At the r2SCAN+U level, CoFeSb4O12 (space group Cmmm, No. 65) shows a single-crystal elastic constant C44 of 92.4 GPa, a single-crystal elastic constant C55 of 98.5 GPa and a single-crystal elastic constant C66 of 46.3 GPa.
At the r2SCAN level, B2 TiRu (space group Pm-3m) shows a single-crystal elastic constant C11 of 455 GPa, a single-crystal elastic constant C12 of 119 GPa and a single-crystal elastic constant C44 of 93.5 GPa.
According to r2SCAN+U, Ba3CaMo2O9 (space group C2, No. 5) has a single-crystal elastic constant C46 of 7.5 GPa.
At the r2SCAN+U level, Ni2Se3O8 (space group C2/c) shows a single-crystal elastic constant C46 of -4.6 GPa.
At the r2SCAN+rVV10 level, La4CN (space group P2/m, No. 10) shows a single-crystal elastic constant C46 of 1.0 GPa.
At the r2SCAN level, AgSb2O6 (space group C2/m) (remark: elastically unstable) shows a single-crystal elastic constant C44 of 5.4 GPa, a single-crystal elastic constant C55 of 47.5 GPa, a single-crystal elastic constant C66 of 43.8 GPa, a single-crystal elastic constant C15 of 31.6 GPa, a single-crystal elastic constant C25 of 1.7 GPa and a single-crystal elastic constant C35 of 20.4 GPa.
At the r2SCAN level, ZrTaFe (space group Imma, No. 74) shows a single-crystal elastic constant C44 of 77.9 GPa, a single-crystal elastic constant C55 of 43.9 GPa and a single-crystal elastic constant C66 of 71.7 GPa.
According to r2SCAN, MnRh5B2 (space group Immm, No. 71) has a single-crystal elastic constant C11 of 297 GPa, a single-crystal elastic constant C12 of 132 GPa, a single-crystal elastic constant C13 of 205 GPa, a single-crystal elastic constant C22 of 424 GPa, a single-crystal elastic constant C23 of 148 GPa and a single-crystal elastic constant C33 of 300 GPa.